LDA gives BiAlO3 in R3m, No. 160 (+1% equibiaxial strain in (0001)) a computed smallest valence-to-conduction band gap at the same k-point of 2.497 eV.
MACE-MPA-0 (machine-learned potential) gives Ni2Ga in P6_3/mmc, No. 194 a ΔH_f of -0.32 eV/atom.
r²SCAN predicts that fcc iron (remark: not the ground state) has a magnetic moment of 2.80 Bohr magnetons per atom. Experimentally, Fe (fcc, Fm-3m) has a saturation moment per atom of 2.5 μB (film, metastable fcc, epitaxial, high-spin, lattice constant 3.65 A).
LDA gives ZrTi3Si8 in C222, No. 21 (+1.5% equibiaxial strain in (001)) a mean density of states in a window of roughly ±0.4 eV centred on E_F of 0.379 states/eV per atom, a strain energy of 7.375 meV/atom and a mean in-plane stress σ_∥ (positive = tensile) of 5.334 GPa.
PBE predicts that V2Mn3Ga3 in P6_3/mcm, No. 193 has a volume per atom of 14.7 A^3/atom.
r²SCAN predicts that LaZrNO2 in Pmma (at 10 GPa) (remark: doubtful) has a directionally averaged hole effective mass (harmonic mean) of 0.648 m₀.
PBEsol gives a sheet of indium monosulfide (lattice fixed to that of InSe) an IP of 6.17 eV.
AM05 gives KYSn2O6 in Fm-3m, No. 225 an average electron effective mass of 0.21 m₀.
Vashishta (force field) predicts that indium phosphide (+1.5% equibiaxial strain in (001)) has a strain energy of 3.272 meV/atom and a mean in-plane stress σ_∥ (positive = tensile) of 1.364 GPa.
PBE gives Mg2ZrGeO6 in R3 a ΔH_f of -2.57 eV/atom.
revPBE predicts that Hf3Si3N8 in R3 (+1.12% shear strain between [0001] and [1-100]) has a directionally averaged hole effective mass (harmonic mean) of 1.538 m₀.
PET-OMat-S (machine-learned potential) predicts that Zn6SSe4Te in P3m1, No. 156 has a G_Hill of 26.69 GPa, a modulus of elasticity (Hill average) of 68.76 GPa, a C11 of 95.30 GPa, a C12 of 35.41 GPa, a C13 of 30.20 GPa and a C33 of 104.4 GPa.
rigid-ion Morse (force field) gives Ba2ZrTiO6 in P4mm, No. 99 (initial space group Cm) (remark: doubtful) a volume per atom of 13.8 A^3/atom.
B3LYP predicts that NaAg2SbTe4 in I-42m, No. 121 has a computed electronic band gap of 1.23 eV.
PBE gives TaNbP2 in P3m1, No. 156 (remark: doubtful) a mean density of states in a window of roughly ±0.2 eV centred on E_F of 0.417 states/eV per atom.
PBEsol predicts that SnGeTe2 in P4/mmm, No. 123 has a wavenumber of the lowest-lying optical phonon at the Brillouin zone centre (negative if imaginary) of -81.59 cm^-1.
r²SCAN gives Ir3NiSi8 in Pmmm a mean density of states in a window of roughly ±0.4 eV centred on E_F of 0.264 states/eV per atom.
r²SCAN predicts that WMoO6 in Imma, No. 74 (+1.5% equibiaxial strain in (001)) has a volume per atom of 14.3 A^3/atom.
GFN1-xTB (tight binding) predicts that WTiS3Se in P3m1 has a mean density of states in a window of roughly ±0.2 eV centred on E_F of 0.206 states/eV per atom, a G_Hill of 22.49 GPa, a modulus of elasticity (Hill average) of 59.49 GPa, a C11 of 150.8 GPa, a C12 of 43.35 GPa and a C13 of 17.79 GPa.
PBEsol predicts that Ag3In4 in I4/mmm (remark: doubtful: it includes the strain energy of another functional's geometry) has a ΔH_f of 0.00 eV/atom.
revTPSS gives TaSbO5 in I4mm, No. 107 a computed smallest valence-to-conduction band gap at the same k-point of 2.048 eV.
MACE-MPA-0 (machine-learned potential) gives KSrNbPO6 in F-43m a volume per atom of 11.4 A^3/atom.
r²SCAN predicts that ZnCdGaSc3O8 in R3m, No. 160 has an average electron effective mass of 0.34 m₀.
PBEsol gives RbCuO in I4/mmm, No. 139 an average electron effective mass of 0.46 m₀.
r²SCAN predicts that Sn5Ge7 in C2, No. 5 has a volume per atom of 25.0 A^3/atom.
PBE predicts that GeSiO4 in C2, No. 5 (-1.2% uniaxial deformation along [100]) has an average electron effective mass of 0.64 m₀.
r²SCAN+rVV10 gives K2LiVS4 in Fddd, No. 70 (-1% equibiaxial strain in (001)) an average electron effective mass of 1.65 m₀.
PBE+D3(BJ) predicts that Mg4H2O5 in P-3m1, No. 164 (+1.5% axial strain along [1-100] at fixed cross-section) has a strain energy of 1.491 meV/atom and an applied uniaxial stress (σ > 0 for tension) of 3.721 GPa.
SevenNet-l3i5 (machine-learned potential) predicts that TiNbN2 in P-6m2 has a G_Hill of 121.3 GPa, a modulus of elasticity (Hill average) of 318.7 GPa, a C11 of 537.3 GPa, a C12 of 231.3 GPa, a C13 of 163.5 GPa and a C33 of 411.7 GPa.
PBEsol gives Mo3InSe3 in P63/m (-1% biaxial strain in the (0001) plane) a volume per atom of 20.8 A^3/atom.
MACE-MPA-0 (machine-learned potential) gives MgZnSSe in P3m1 a volume per atom of 23.5 A^3/atom.
PBEsol predicts that Ni3Cu4 in C2/m, No. 12 (+1.5% uniaxial deformation along [010]) has a maximum distance from Ni to its first-shell neighbors of 2.525 Å and a ⟨ε_⊥⟩ of -0.496 %.